First-principles data

Calculations on gaseous Mn(EtCp)(OH) (name: (ethylcyclopentadienyl)(hydroxo)manganese) with ωB97M-V//ωB97X-D3(BJ) (remark: not checked against measurements; spin-contaminated) yield a vertical ionization potential of 7.76 eV, an adiabatic electron affinity of 0.40 eV and an anion vertical detachment energy of 0.71 eV.

Calculations on gaseous Zr(vinyl)(NMe2)3 (name: tris(dimethylamido)(vinyl)zirconium) with PBE0-D3(BJ)//ωB97X-D3(BJ) (remark: not checked against measurements) yield a vertical ionization potential of 7.37 eV and an AIE (cation rearranges) of 6.79 eV.

Calculations on gaseous Ni(OH)(hfac) (name: (hexafluoroacetylacetonato)(hydroxo)nickel) with ωB97M-V//ωB97X-D3(BJ) (remark: not checked against measurements; spin-contaminated) yield a vertical ionization potential of 10.16 eV.

Calculations on gaseous Fe(dmbd) (name: (2,3-dimethylbutadiene)iron) with CCSD(T)//ωB97X-D3(BJ) (remark: not checked against measurements) yield a vertical ionization potential of 6.61 eV, a first adiabatic ionization energy of 6.23 eV and an electron affinity (vertical) of 0.46 eV.

With ωB97M-V//ωB97X-D3(BJ), we obtain for gaseous Co(acac)(C2H4) (name: (acetylacetonato)(ethylene)cobalt) (remark: not checked against measurements) a vertical ionization potential of 7.22 eV, a first adiabatic ionization energy of 6.49 eV, an adiabatic electron affinity of 0.21 eV and an anion vertical detachment energy of 0.37 eV.

With ωB97M-V//ωB97X-D3(BJ), we obtain for gaseous TeMe(NHtBu) (name: (tert-butylamido)(methyl)tellurium) (remark: not checked against measurements) a vertical ionization potential of 7.72 eV and an adiabatic electron affinity of 0.04 eV.

With CCSD(T)//ωB97X-D3(BJ), we obtain for gaseous Ru(allyl)Cl(CO) (name: (allyl)(carbonyl)chlororuthenium) (remark: not checked against measurements) a vertical ionization potential of 8.68 eV, a first adiabatic ionization energy of 8.41 eV, an electron affinity (vertical) of 0.68 eV, an adiabatic electron affinity of 1.60 eV and an anion vertical detachment energy of 2.99 eV.

With PBE0-D3(BJ)//ωB97X-D3(BJ), we obtain for gaseous MgCp(SiMe3) (name: (cyclopentadienyl)(trimethylsilyl)magnesium) (remark: not checked against measurements) a vertical ionization potential of 7.77 eV and a first adiabatic ionization energy of 7.08 eV.